formula; space group; method; computed E_g (direct) [eV]; computed energy gap including spin-orbit interaction [eV]
CdInPSe; R3m; HSE06; 1.36; 1.29